Task: estimate the r2SCAN on r2SCAN+rVV10 geometries result for a surface Ru atom (bonded to 2 H and 9 Ru, and to O of the adsorbate; level with the adsorbate-free surface's top heavy atom; one of 3 alike) beside reacted butanal (turned into C4H9O (with H from the slab, on Ru)) on Ru(0001) with 1 ML of H in fcc sites (surface coverage 0.99 nm⁻²) (remark: other products may be lower).
Answer: ground-state Bader charge of Ru 0.29 e and final-state partial charge on Ru from Bader analysis, including the charge of the core hole -0.03 e